Calculated properties

## CrFe$_{2}$Ru (space group P4/mmm)
DFT (r2SCAN) results
unscreened plasma energy of free electrons: 5.21 eV
lowest plasmon: 21.13 eV
sunlight absorbed by an opaque piece: 37 %
daylight through a 10 nm film: 12 %
width of hyperbolic range: 0.00 eV
mean interband ε2 from 800 to 2500 nm: 31

## Sc$_{6}$In$_{2}$N (space group Fm$\bar{3}$m)
DFT (r2SCAN) results
unscreened plasma energy of free electrons: 2.35 eV
lowest plasmon: 12.70 eV
sunlight absorbed by an opaque piece: 50 %
daylight through a 10 nm film: 35 %
mean interband ε2 from 800 to 2500 nm: 23